Simulation summary

At the CCSD(T)//ωB97X-D3(BJ) level, the gas-phase dissociative ionization e⁻ + As(vinyl)3 → As(vinyl)2 + C2H3⁺ + 2 e⁻ (remark: not checked against measurements) shows a thermodynamic energy threshold E_thr at 0 K of 11.53 eV. At the DFT (r2SCAN) level, an O atom (bonded to 1 In and 2 Ga at 1.85 to 2.12 Å) in amorphous phase of In-Ga-Zn-O with 3:1:1 cation stoichiometry (non-defective cell, melt-quench realization 3) (remark: such values missed their lab check; a learned potential made the glass) shows an electric quadrupole coupling constant C_Q of the O-17 nucleus of 5.07 MHz and an EFG asymmetry parameter η of 0.41. At the PBEsol ΔSCF on r2SCAN+rVV10 geometries level, an I atom (in HfI3; bonded to Hf; one of 3 alike) of the adsorbed product of the step Si-H* + HfI4 → Si-HfI3* + HI on H–Si(100)(2×1) with one Si–H bond per dimer atom (0.85 nm⁻² coverage) (remark: not checked against measurements; the product may have lower forms) shows an I 3d5/2 core-level shift with respect to Hf-bound I in gaseous HfI4 of -1.33 eV. According to r2SCAN ΔSCF, an O atom (neighbours Ga at 1.94 Å (which has 5 O), Zn at 1.97 Å (4 O), Zn at 2.09 Å (4 O), In at 2.16 Å (5 O)) in amorphous InGaZnO4 with a low mass density of 5.24 g cm⁻³ (non-defective cell, melt-quench realization 1) (remark: not checked against measurements; a learned potential made the glass) has an O 1s core-level binding energy shift relative to the O average in the defect-free film of 0.30 eV. At the DFT (r2SCAN) level, GaN (wurtzite), B content 16.7% of cation sites (biaxially strained (-1%) (0001) film, single Ga40B8N48 SQS, coherent polarization reversal through the layered hexagonal phase) (remark: the same calculation in r2SCAN+rVV10 missed its lab check; real films switch at far lower fields) shows a forward-switching intrinsic Ec, from the steepest gradient of the energy–polarization path of 40.4 MV/cm and an Ec,int from the path's maximum slope, backward direction of 38.3 MV/cm. According to B2GP-PLYP-D3(BJ)//ωB97X-D3(BJ), gas-phase negative ion formation via e⁻ + SiFI2 → SiFI + I⁻ (remark: not checked against measurements) has a thermodynamic energy threshold E_thr at 0 K of -1.45 eV. At the HSE06 on r2SCAN geometries level, an In atom (bonded to 5 O; 2.75 Å from the defect) at an O vacancy holding two H (charge +2; as one H on metal and a hydroxyl; the missing O was bonded to 3 In; nearest metals In at 1.8 Å, In at 2.3 Å, In at 2.3 Å, In at 3.2 Å and In at 3.6 Å) in amorphous phase of In-Ga-Zn-O with 10:1:1 cation stoichiometry (remark: such values missed their lab check, which had only other elements; a learned potential made the glass) shows a ¹¹⁵In quadrupolar coupling constant C_Q of 115 MHz. According to ωB97M-V//ωB97X-D3(BJ), gaseous AuF3 (name: gold trifluoride) has an Au 5d AO contribution to the excess-electron MO (optimized anion) of 41 %, a F 2p AO contribution to the excess-electron MO (optimized anion) of 41 %, an Au 6s AO contribution to the excess-electron MO (optimized anion) of 13 % and an RMS radius of the excess-electron orbital in the relaxed anion of 1.6 Å. At the transition-state theory on r2SCAN+rVV10 level, H2O adsorbed on a full inhibitor layer of butylphosphonic acid (bound by BuPO3H2 → PC4H10O3* + ½ H2; 5.4 per nm²) on clean Cu(111) surface (10 Pa gas pressure, 1.48 nm² cell) (remark: this method missed its lab check on layers' densities and losses; includes a rearrangement of the surface) shows a log10(θ) at adsorption-desorption equilibrium for the intact molecule, 250 °C, reactions ignored of -11.5. According to PBE0-D3(BJ)//ωB97X-D3(BJ), the gas-phase reaction SiCl3(CH2CH2CH3) + Si(OCH3)(OSiH3)3 → Si(OSiH3)3(OSiCl2(CH2CH2CH3)) + CH3Cl (second reactant: a molecular model of a methoxy group; surface modeled: silica) (remark: not checked against measurements) has an enthalpy change of the reaction at 298 K of -63.8 kJ/mol. According to optB88-vdW//rev-vdW-DF2, F adatom on Mo(321) (remark: the same calculation in rev-vdW-DF2 missed its lab check) has a chemisorption or physisorption energy (negative if bound) of -5.79 eV and a reaction energy of formation from gaseous HF and gaseous H2 of -2.00 eV. At the r2SCAN+rVV10 level, the reaction Hf(NMe2)4 → Hf(NMe2)3* + NMe2* (Hf(NMe2)4 = tetrakis(dimethylamido)hafnium) at a full inhibitor layer of acetic acid (bound by AcOH + OH* → C2H3O2* + H2O; 4.1 per nm²) on a-MoO3 with 4.1 OH/nm² (Mo native oxide model) (surface cell area 1.46 nm²) (remark: not checked against measurements; a lower path may exist; from a constrained structure, not a true saddle; includes a rearrangement of the surface; one patch of a glass that a learned potential made; other bonds change too; the reference layer relaxed to a lower form) shows a reaction barrier from the adsorbed state of 0.54 eV. At the r2SCAN-D4//PBE0-D3(BJ) level, gaseous MnBr shows an energy of the broken-symmetry quintet relative to the septet of 77.7 kJ/mol. At the RPBE//rev-vdW-DF2 level, cyclic CH2CH2CH2CH2CH2CH2CH2CH adsorbed on the Rh(111) surface (remark: the same calculation in rev-vdW-DF2 missed its lab check) shows a reaction energy of formation from gaseous CH4 and gaseous H2 of 8.24 eV. At the r2SCAN-D4//ωB97X-D3(BJ) level, the gas-phase dissociative electron attachment e⁻ + GaOCl → GaO + Cl⁻ (remark: not checked against measurements) shows a thermodynamic energy threshold E_thr at 0 K of 0.12 eV. According to DFT (PBEsol), a rutile cell of 8 TiO2 formula units with 2 Ti replaced with Al and 2 Li inserted interstitially (most stable of the configurations tested, unstressed C2 structure, axes as in ideal rutile with a ≤ b) (remark: not checked against measurements) has a unit-cell edge length a of 4.635 Å, a unit-cell edge length b of 4.752 Å, a cell parameter along the c axis of 2.882 Å, a unit-cell volume per formula unit (V/Z) of 31.74 Å3 and a max. cell-angle deviation from 90° of 1.2 deg. According to r2SCAN+rVV10, a free-standing (001) film of 4 cation layers cut from polar orthorhombic (Pca21) ZrO2 (polar axis c, with 2 H2O taken up on each face and 1 × (H⁺ taken off on the positive face and H⁺ added on the negative face) per 27 Å² cell) (remark: not checked against measurements) has a relative polar displacement (film center/bulk, along P_bulk) of 107 %, a modulus of the in-plane polar displacement uIP (cations relative to anions, slab centre) of 0.008 Å and a mid-slab polar offset of cations from anions in the direction of the positive surface of 0.309 Å. At the ωB97M(2) with measured sublimation enthalpies and rev-vdW-DF2's formation energy of the solid level, the reaction Ru(tmm)(CO)3(g) + 4 SiH2I2(g) → RuSi(s) + SiI4(g) + 2 C2H4(g) + 2 SiI2(g) + 3 CO(g) + 3 H2(g) (tmm: trimethylenemethane) (remark: the same calculation in ωB97M-V missed its lab check) shows an enthalpy of reaction at 298 K of 3.68 eV. At the DD-PBE0 level, amorphous In-Ga-Zn oxide (In:Ga:Zn = 1:2:1) (remark: a learned potential made the glass; larger cells give narrower gaps) shows a theoretical Eg with tail states of 3.80 eV. According to PBEsol on r2SCAN geometries, amorphous Y2O3 with one added K atom (EF − E_VBM = Eg/2) (remark: not checked against measurements; a learned potential made the glass) has an energetically favored charge state of 1 e. At the ωB97M-V without VV10//ωB97X-D3(BJ) level, gaseous SiH2BrI (name: bromoiodosilane) shows a dipole moment μ of 0.96 D. According to hybrid DFT (HSE06), Cr_Te in free-standing monolayer 2H-MoTe2 (remark: such values missed their lab check) has a transition level ε(+1/0) measured from the VBM of 0.21 eV, a transition level ε(+1/0) measured down from the CBM of 1.36 eV, a CTL (+1/0) w.r.t. vacuum of -5.00 eV, a transition level ε(0/−1) measured from the VBM of 0.83 eV, a transition level ε(0/−1) measured down from the CBM of 0.74 eV and a CTL (0/-1) w.r.t. vacuum of -4.39 eV. At the DFT (r2SCAN) level, GaN (wurtzite), In content 33.3% of cation sites ((0001) film, in-plane biaxial strain -2%, a single quasi-random Ga32In16N48 configuration) (remark: not checked against measurements) shows a longitudinal acoustic velocity along c (open circuit) of 7.43 km s⁻¹. According to rev-vdW-DF2, the NH3* + Cl* → NH2* + HCl* step on the (111) surface of Al3Sc with mixed Al/Sc termination (remark: not checked against measurements) has a ΔE of reaction with adsorbates at infinite separation of 1.38 eV.